First-principles data

Compound & Space group & Case & Theory & Remark & Result \\
\hline
delafossite InCuO₂ & R-3m & Nb_In center, 1 of 7 replaced & DFT (PBEsol) & - & substitution energy -1.01 eV \\
Ba4HfSn2RuO12 & R-3m & - & DFT (PBEsol) & doubtful & electron effective mass 4.06 electron masses \\